When the (101) surface of Zn2GeSe4 in I-42m, No. 121 is calculated with r2SCAN+rVV10, the semi-local DFT electron affinity (EA) is 4.04 eV and the semi-local DFT ionization potential (IP) is 6.08 eV. We ran r2SCAN+rVV10 on the (011) surface of ThSiO4 (thorium silicate) in P21/c, No. 14 and found that its semi-local DFT electron affinity (EA) is 2.02 eV and its semi-local DFT ionization potential (IP) is 7.43 eV. When the (010) surface of BaV2O6 (barium metavanadate) in C222, No. 21 is calculated with r²SCAN (remark: a learned potential puts a cut that couldn't be used 0.23 J/m² lower), the semi-local DFT electron affinity (EA) is 5.20 eV and the semi-local DFT ionization potential (IP) is 8.50 eV. We ran r2SCAN+rVV10 on the (110) surface of SnHgTl2Te4 in I-42m, No. 121 (remark: about 0.9 eV more on a face of like energy) and found that its semi-local DFT electron affinity (EA) is 4.07 eV and its semi-local DFT ionization potential (IP) is 4.29 eV. When the (201) surface of NbRaO2N in P4/mmm, No. 123 is calculated with r2SCAN+rVV10 (remark: about 0.8 eV more on a face of like energy), the semi-local DFT electron affinity (EA) is 3.71 eV and the semi-local DFT ionization potential (IP) is 3.96 eV. When the (10-1) surface of Sr2SiS4 in P21/m is calculated with r²SCAN (remark: about 0.7 eV more on a face of like energy), the semi-local DFT electron affinity (EA) is 1.27 eV and the semi-local DFT ionization potential (IP) is 4.67 eV. We ran r2SCAN+rVV10 on the (001) surface of As2S3 (arsenic(III) sulfide) in P-1, No. 2 and found that its semi-local DFT electron affinity (EA) is 3.64 eV and its semi-local DFT ionization potential (IP) is 5.54 eV. When the (001) surface of TbBi2O4Cl in P4/mmm is calculated with r2SCAN+rVV10 (remark: 4f levels left out), the semi-local DFT electron affinity (EA) is 5.21 eV and the semi-local DFT ionization potential (IP) is 7.00 eV. When the (010) surface of AlCdAgTe3 in Cm, No. 8 is calculated with r2SCAN+rVV10, the semi-local DFT electron affinity (EA) is 3.92 eV and the semi-local DFT ionization potential (IP) is 4.96 eV. When the (110) surface of Pt3Ta2S8 in Pbam, No. 55 is calculated with r2SCAN+rVV10, the semi-local DFT electron affinity (EA) is 4.78 eV and the semi-local DFT ionization potential (IP) is 5.56 eV. We ran r2SCAN+rVV10 on the (001) surface of LaCrOS2 in Pnma and found that its semi-local DFT electron affinity (EA) is 3.35 eV and its semi-local DFT ionization potential (IP) is 4.81 eV. When the (10-10) surface of Mg4CdTe5 in P3m1 is calculated with r2SCAN+rVV10, the semi-local DFT electron affinity (EA) is 3.71 eV and the semi-local DFT ionization potential (IP) is 5.83 eV. We ran r2SCAN+rVV10 on the (11-20) surface of CdGa4P4S in R3m and found that its semi-local DFT electron affinity (EA) is 3.67 eV and its semi-local DFT ionization potential (IP) is 5.53 eV. When the (1-10) surface of La2Ca3SrSb2O12 in P1, No. 1 is calculated with r2SCAN+rVV10 (remark: from the mean of two faces 0.4 eV apart; a learned potential puts a cut that couldn't be used 0.18 J/m² lower), the semi-local DFT electron affinity (EA) is 0.63 eV and the semi-local DFT ionization potential (IP) is 5.30 eV. We ran r2SCAN+rVV10 on the (101) surface of Cd3SiO5 (tricadmium silicate) in P4/nmm, No. 129 and found that its semi-local DFT electron affinity (EA) is 4.79 eV and its semi-local DFT ionization potential (IP) is 6.33 eV. When the (010) surface of InI (indium(I) iodide) in Cmcm, No. 63 is calculated with r2SCAN+rVV10 (remark: about 0.3 eV more on a face of like energy), the semi-local DFT electron affinity (EA) is 3.32 eV and the semi-local DFT ionization potential (IP) is 4.74 eV.